DFT results

| compound | case | functional | remark | initial-state part of the Ta 4f7/2 shift (relative to Ta bonded to 4 N in gaseous Ta(NtBu)(NEt2)3) [eV] |
|---|---|---|---|---|
| bare Si(100), with buckled dimers (p(2×2)) | Ta atom (bonded to 4 N, and to Si of the surface) of intact adsorbed Ta(NtBu)(NEt2)3, coverage 0.42 per nm² | r²SCAN ΔSCF on r²SCAN+rVV10 geometries | not checked against measurements; at best metastable, as a reacted form is lower; less sure for a transition metal in a compound | 2.47 |